Computed values

Q: What does r²SCAN give for Mg2Sb in C2/m, no. 12?
A: The formation energy is -0.3 eV per atom.

Task: estimate the r²SCAN result for La6CoAu2 in P2_1/c, no. 14.
Answer: formation energy -0.4 eV per atom

Q: What does r2SCAN+rVV10 give for PdHfSe2 in P2_1/c, no. 14?
A: The formation energy is -1.0 eV per atom.

Q: What does r2SCAN+U give for BaMnMo2O8 in R-3, no. 148?
A: The formation energy is -2.3 eV per atom.

Q: What does r²SCAN give for La12Rh6Sn in Im-3, no. 204?
A: The formation energy is -0.7 eV per atom.

Q: What does r²SCAN give for Li3FeH7 in Cm, no. 8?
A: The formation energy is -0.3 eV per atom.

Q: What does r²SCAN give for SrTe3O8 in C2/c, no. 15?
A: The formation energy is -1.5 eV per atom.

Task: estimate the r²SCAN result for Ni8Bi8SI in P4, no. 75.
Answer: formation energy -0.1 eV per atom